Rh(100) exposed to Pd at a flux of 0.3 ML/s at 390 K by PBE barriers and bonds in kinetic Monte Carlo -> log10 of the number of islands per cm² 12.90, fraction of the seed layer still exposed at 1 ML 19.3 %
Al on Al(100) at −2% strain, at 320 K and 2 ML/s by PBE barriers and bonds in kinetic Monte Carlo -> log10 of the number of islands per cm² 12.88, fraction of the seed layer still exposed at 1 ML 8.30 %
palladium deposited at 100 monolayers per second on the (100) face of palladium at 720 K and +2% strain by PBE barriers and bonds in kinetic Monte Carlo -> log10 of the number of islands per cm² 12.29, fraction of the seed layer still exposed at 1 ML 3.00 %
Rh/Rh(100) (T = 535 K, F = 0.1 ML/s) by PBE barriers and bonds in kinetic Monte Carlo -> log10 of the number of islands per cm² 12.75, fraction of the seed layer still exposed at 1 ML 12.1 %